Simulation summary

Q: What does rev-vdW-DF2//PBE0-D3(BJ) give for the gas-phase reaction SiCl3CH2CHCH2 → CH2CHCH2Cl + SiCl2 (remark: not checked against measurements)?
A: The heat of reaction, ΔH, at 298 K is 277.5 kJ mol⁻¹.